Simulation summary

## BiSb3O8 (space group C2), gap: HSE06, wavelength: 589, thickness: 500
an independent-particle absorption spectrum (r²SCAN+rVV10, shifted to HSE06's gap) results
calculated height of the onset of absorption above the band gap: 0.18 eV
spread of the onset of absorption between polarisations: 0.27 eV
absorption coefficient at 589 nm: 0.00 per μm
limiting solar efficiency of a film 500 nm thick: 0.0 %
refractive index at 589 nm: 2.23
birefringence at 589 nm: 0.106

## PbCO3 (space group R3m), gap: HSE06, wavelength: 589, thickness: 500
an independent-particle absorption spectrum (r²SCAN+rVV10, shifted to HSE06's gap) results
calculated height of the onset of absorption above the band gap: 0.08 eV
spread of the onset of absorption between polarisations: 0.01 eV

## RhNbO4 (space group P-1), gap: HSE06, wavelength: 589, thickness: 500
an independent-particle absorption spectrum (r²SCAN, shifted to HSE06's gap) results
calculated height of the onset of absorption above the band gap: 0.15 eV
spread of the onset of absorption between polarisations: 0.11 eV
absorption coefficient at 589 nm: 13.43 per μm
limiting solar efficiency of a film 500 nm thick: 24.8 %
refractive index at 589 nm: 3.34
birefringence at 589 nm: 0.334

## BaYCuSe3 (space group Cmcm), gap: HSE06, wavelength: 589, thickness: 500
an independent-particle absorption spectrum (r²SCAN, shifted to HSE06's gap) results
calculated height of the onset of absorption above the band gap: 0.70 eV
spread of the onset of absorption between polarisations: 0.42 eV
absorption coefficient at 589 nm: 0.00 per μm
limiting solar efficiency of a film 500 nm thick: 9.0 %
refractive index at 589 nm: 2.73
birefringence at 589 nm: 0.092